Q: What does r2SCAN give for heavily tantalum-doped β-Ga2O3 (C2/m) with dopants occupying 4.17% of the gallium sites (1.6×10²¹ atoms/cm³) (charge-neutral periodic doping, site bonded to 6 oxygen atoms, cell fixed to the undoped r2SCAN lattice, dopant site symmetry m, no spin-orbit interaction) (remark: not checked against measurements)?
A: The mean energy of the second-lowest majority-spin tantalum d level in the conduction band above the valence band maximum is 4.77 eV, the lower band edge of the next-to-lowest majority-spin Ta d level inside the conduction band, above EV is 4.61 eV, the top of the second-lowest majority-spin Ta d level in the conduction band above the valence band edge is 5.00 eV, the fractional occupancy of the second-lowest Ta d-derived level in the conduction band, majority spin is 0.0 % and the share on Ta of the second-lowest majority-spin Ta d level in the conduction band is 69 %.